Computed values

At the PET-OMAD-S (machine-learned potential) level, Hf6S6Te5Se [P31m] (remark: doubtful: it includes the strain energy of another functional's geometry) shows a ΔH_mix relative to HfSSe (P-3m1) and HfSTe (P-3m1) of -0.056 meV/atom.